Computed values

PBE predicts that Pb3In2O5F2 [I4/mmm] (remark: doubtful) has a lowest optical-branch frequency at the BZ center (negative for an imaginary mode) of -149.6 1/cm.
SCAN gives 15R-SiC [#160] a density of electronic states g(E) within roughly 0.2 eV on either side of the Fermi level of 0.138 states/eV per atom.
revPBE predicts that a free-standing 2D crystal of GeBi2Te4 has a theoretical energy gap of 0.48 eV.
PBE predicts that La3Au [P63/mmc] (remark: doubtful: it includes the strain energy of another functional's geometry) has a formation energy from the elements of -0.21 eV atom⁻¹.
PBE+U predicts that rhombohedral MnLi3F7 [#160] has a net magnetic moment μ of 0.27 μB per atom.
MACE-MPA-0 (machine-learned potential) gives C40 TaSi2 [P6422] (-2.25% biaxial strain in the (11-20) plane) a total energy per atom referenced to zero strain of 28.84 meV per atom and an avg. in-plane stress (+ = tension) of -14.84 GPa.
LDA predicts that tetragonal RuTiPb2O6 [#123] has a density of electronic states g(E) within roughly 0.2 eV on either side of the Fermi level of 0.408 states/eV per atom and a maximum spin magnetic moment on a single atom of 0.000 μB.
MACE-MPA-0 (machine-learned potential) gives InGa2As2Sb [P3m1] a lowest optical-branch frequency at the BZ center (negative for an imaginary mode) of 41.54 1/cm.
revPBE+D3 predicts that simple cubic Bi [Pm-3m] has a density of electronic states g(E) within roughly 0.2 eV on either side of the Fermi level of 0.546 states/eV per atom and a ⟨v_F⟩ of 16.90 10⁵ m/s.
PBE+U predicts that orthorhombic GaFeSr2O5 [#69] has a maximum spin magnetic moment on a single atom of 4.210 μB.
PBE+D3(BJ) predicts that monoclinic ZrCl4 [#13] (+2.4% uniaxial strain along [100], other dimensions held) has a total energy per atom referenced to zero strain of 0.418 meV per atom and a σ_uniaxial (tensile > 0) of 0.370 GPa.
LDA gives tetragonal Ru2CaGe2 [#139] a volume of 17.4 Å3/atom.
SevenNet-l3i5+D3(BJ) (machine-learned potential) predicts that Ba2PbSnO6 [Fm-3m] has a formation energy from the elements of -2.04 eV atom⁻¹.
LAK predicts that hexagonal Al2CuAuO4 [#187] has a conduction-band effective mass of 0.73 m0.
PBEsol gives Sr3Hf2TiO9 [P-3m1] a formation energy from the elements of -3.41 eV atom⁻¹.
PET-OMat-S+D3(BJ) (machine-learned potential) gives In3Ga2AlAs6 [P3m1] a volume of 25.7 Å3/atom.